First-principles data

dried non-crystalline SiO$_{2}$ with strained, surface-exposed Si and free OH at an areal density of 1.4 nm⁻², N atom (in C4H12NSi; bonded to 2 C and Si; accepting an H bond from O) of reacted SiH2(NEt2)2 (split into C4H12NSi (on O) and C4H10N (on Si)), at a coverage of 0.69/nm² by PBEsol ΔSCF on r2SCAN+rVV10 geometries (remark: its lab check passed, but had no case like this; one small patch, and a learned potential made the glass; the surface is metastable, as it has a lower form; other products may be lower) => N 1s binding energy (referenced to the vacuum level of the adsorbate-free surface, calibrated to one measured line) 404.35 eV
β-Si3N4(0001) with 6.0 NH2 and 6.0 NH per nm², N atom (in C6H23HfN6Ti; bonded to H, Ti and Hf; donating an H bond to N) of the adsorbed product of the step Hf-N-H* + Ti(NMe2)4 → Hf-N-Ti(NMe2)3* + HNMe2 (earlier: HfCl4 binds at N-H and loses Cl as HCl, then NH3 replaces the grafted group's Cl with NH2, releasing HCl (three times)), coverage 0.67 per nm² by HSE06 ΔSCF on r2SCAN+rVV10 geometries (remark: its lab check passed, but had no case like this; the product may have lower forms) => N 1s binding energy (referenced to the vacuum level of the adsorbate-free surface, calibrated to one measured line) 399.39 eV, N 1s core-level shift with respect to the substrate line -1.05 eV